Bi2CN2O2 (space group P-3m1) | DFT (LDA) | incompressibility 113 GPa